Within ωB97M-V/C-PCM//B3LYP-D4, the reaction H₂O₂(aq) + Si(OH)₃(Ge(GeH₃)₃)(aq) → H₂O(aq) + Si(OH)₃(OGe(GeH₃)₃)(aq) (1 M in pure H2O, no dissociation, no explicit solvent waters) (remark: checked against only a few measurements) is found to have a reaction free energy at 25 °C of -444.2 kJ mol⁻¹.
Within PBE0-D3(BJ)/SMD//B3LYP-D4, the transformation of H₂O plus Ge(GeH₃)₃(OGeH₃) into GeH₄ plus Ge(OH)(GeH₃)₂(OGeH₃) under aqueous conditions (1 M in pure H2O, no dissociation, no explicit solvent waters) (remark: checked against only a few measurements) is found to have a reaction free energy at 25 °C of 0.8 kJ mol⁻¹.
Within ωB97M-V/C-PCM//B3LYP-D4, the aqueous reaction C2H8O2Si2 (SMILES C[Si]1(C)O[SiH2]O1) + HF → SiF(CH3)2(OSiH2OH) (1 M in pure H2O, no dissociation, no explicit solvent waters) (remark: checked against only a few measurements) is found to have a reaction free energy at 25 °C of -120.4 kJ mol⁻¹.
the transformation of SiH₂(CH₃)₂ plus H₂O into SiH(OH)(CH₃)₂ plus H₂ under aqueous conditions (1 M in pure H2O, no dissociation, no explicit solvent waters) was studied in ωB97M-V/SMD//B3LYP-D4 (remark: checked against only a few measurements), where its reaction free energy at 25 °C equals -73.4 kJ mol⁻¹ and its change in electronic energy on reaction equals -60.0 kJ mol⁻¹.
the reaction of Ta(O)(OH)₂(OTa(O)(OH)₂) with NH₃ in water to yield Ta(O)(OH)₂(NH₂) and Ta(O)(OH)₃ (1 M in pure H2O, no dissociation, no explicit solvent waters) was studied in LC-ωPBE-D3(BJ)/SMD//B3LYP-D4 (remark: checked against only a few measurements), where its reaction free energy at 25 °C equals 58.9 kJ mol⁻¹.
Within PBE0-D3(BJ)/SMD//B3LYP-D4, the aqueous reaction HF + Si(OH)2(CH2OH)(OSiH3) → SiF(OH)2(CH2OH) + SiH3(OH) (undissociated molecules at 1 mol/L in pure water, no explicit solvent) (remark: checked against only a few measurements; the continuum hydrates HF too weakly) is found to have a reaction free energy at 25 °C of -29.9 kJ mol⁻¹.
Within PBE0-D3(BJ)/SMD//B3LYP-D4, the transformation of NH₂OH plus SiF(OH)₂(CH₂SiH₃) into SiH₃(CH₃) plus SiF(OH)₂(ONH₂) under aqueous conditions (1 M in pure H2O, no dissociation, no explicit solvent waters) (remark: checked against only a few measurements) is found to have a reaction free energy at 25 °C of -68.3 kJ mol⁻¹.
the aqueous reaction C2H8O2Si2 (SMILES C[Si]1(C)O[SiH2]O1) + H2O → Si(OH)(CH3)2(OSiH2OH) (1 M in pure H2O, no dissociation, no explicit solvent waters) was studied in r2SCAN-D4/SMD//B3LYP-D4 (remark: checked against only a few measurements), where its reaction free energy at 25 °C equals -82.1 kJ mol⁻¹.
Within DLPNO-CCSD(T)/CBS//B3LYP-D4 plus ωB97M-V/SMD solvation, the aqueous reaction H2O2 + Si(OH)3(OSiF2(OH)) → SiF2(OH)(OOH) + Si(OH)4 (undissociated molecules at 1 mol/L in pure water, no explicit solvent) (remark: checked against only a few measurements) is found to have a reaction free energy at 25 °C of 33.5 kJ mol⁻¹.
Within ωB97M-V/SMD//B3LYP-D4, the reaction of Ti(OH)₃(OTiF₂(OH)) with H₂O in water to yield TiF₂(OH)₂ and Ti(OH)₄ (1 M in pure H2O, no dissociation, no explicit solvent waters) (remark: checked against only a few measurements) is found to have a reaction free energy at 25 °C of 10.7 kJ mol⁻¹ and a change in electronic energy on reaction of 45.4 kJ mol⁻¹.
the aqueous reaction NH2OH + H16OSi10 (SMILES O[SiH]1[SiH]2[SiH2][SiH]3[SiH2][SiH]([SiH2]2)[SiH2][SiH]1[SiH2]3) → H17NO2Si10 (SMILES NO[Si]1(O)[SiH]2[SiH2][SiH]3[SiH2][SiH]([SiH2]2)[SiH2][SiH]1[SiH2]3) + H2 (1 M in pure H2O, no dissociation, no explicit solvent waters) was studied in PBE0-D3(BJ)/SMD//B3LYP-D4 (remark: checked against only a few measurements), where its reaction free energy at 25 °C equals -56.1 kJ mol⁻¹.
the aqueous reaction H2O2 + Si(OH)3(Si(GeH3)(SiH3)2) → H2O + Si(OH)3(OSi(GeH3)(SiH3)2) (undissociated molecules at 1 mol/L in pure water, no explicit solvent) was studied in ωB97M-V/SMD//B3LYP-D4 (remark: checked against only a few measurements), where its reaction free energy at 25 °C equals -512.8 kJ mol⁻¹ and its change in electronic energy on reaction equals -526.6 kJ mol⁻¹.
Within DLPNO-CCSD(T)/CBS//B3LYP-D4 plus ωB97M-V/SMD solvation, the transformation of SiF₃(NHSiF₃) plus H₂O into SiF₃(NH₂) plus SiF₃(OH) under aqueous conditions (1 M in pure H2O, no dissociation, no explicit solvent waters) (remark: checked against only a few measurements) is found to have a reaction free energy at 25 °C of -51.5 kJ mol⁻¹.
the transformation of H₃PO₄ + Si(OH)₂(OSiH₃)(CH₂CH₂CF₃) into Si(OH)₂(CH₂CH₂CF₃)(OP(O)(OH)₂) + SiH₃(OH) with H2O as the solvent (1 M in pure H2O, no dissociation, no explicit solvent waters) was studied in ωB97M-V/C-PCM//B3LYP-D4 (remark: checked against only a few measurements), where its reaction free energy at 25 °C equals 10.9 kJ mol⁻¹.
the aqueous reaction HF + SiF3(Ge(SiH3)3) → SiF4 + GeH(SiH3)3 (undissociated molecules at 1 mol/L in pure water, no explicit solvent) was studied in ωB97M-V/SMD//B3LYP-D4 (remark: checked against only a few measurements; the continuum hydrates HF too weakly), where its reaction free energy at 25 °C equals -104.4 kJ mol⁻¹ and its change in electronic energy on reaction equals -90.8 kJ mol⁻¹.
Within LC-ωPBE-D3(BJ)/SMD//B3LYP-D4, the transformation of H₂O plus HfF₃(NH₂) into NH₃ plus HfF₃(OH) under aqueous conditions (1 M in pure H2O, no dissociation, no explicit solvent waters) (remark: checked against only a few measurements) is found to have a reaction free energy at 25 °C of -72.7 kJ mol⁻¹.